First-principles data

FrRbSeO3 (P-3m1) | r2SCAN shifted to the HSE06 gap | ordinary refractive index at 589 nm: 1.75 | RI at 589 nm (along c): 1.66
orthorhombic La$_3$PSe$_2$ (No. 71) | r2SCAN+rVV10 | volume-normalised absorption cross-section of a small spherical particle in water over 400–700 nm: 11 μm²/μm³ | volume-normalised absorption cross-section of a small spherical particle in water over 700–1350 nm: 29 μm²/μm³